Simulation summary

| Crystal | Symmetry | Functional | K0 [GPa] |
|---|---|---|---|
| cubic InNY3 | No. 221 | DFT-PBEsol | 94 |
| MgPt2Ga | I4/mmm | PET-OMat-S (machine-learned potential) | 149 |
| tetragonal GeNb2SiTa2 | No. 99 | PET-OMat-S (machine-learned potential) | 184 |
| rhombohedral GaMg2O6Pt | No. 146 | MACE-MPA-0 (machine-learned potential) | 156 |
| orthorhombic Ag2BaSnTe4 | No. 23 | optB88-vdW | 26 |
| monoclinic Cd2O4Sn | No. 12 | DFT-PBEsol | 81 |
| hexagonal HfN3TaV | No. 174 | SevenNet-0 (machine-learned potential) | 246 |
| orthorhombic O4WY | No. 65 | PET-OMAD-S (machine-learned potential) | 186 |
| rhombohedral GaIn4P3Sb2 | No. 160 | DFT-PBEsol | 55 |
| LiCdTeI | R3m | DFT-PBEsol | 24 |
| Sc2InAlN4 | R-3m | DFT-PBEsol | 213 |
| SnMoSe4 | Cm | DFT (LDA) | 51 |
| tetragonal Nb5Si2Ta | No. 115 | PET-MAD-S 1.6 (machine-learned potential) | 137 |
| TiZnIn2 | P4/mmm | PET-OMAD-S (machine-learned potential) | 89 |
| monoclinic AlGa4 | No. 12 | PET-MAD-S 1.6 (machine-learned potential) | 58 |
| Ca2AgSn | P4/mmm | PET-OMAD-S (machine-learned potential) | 39 |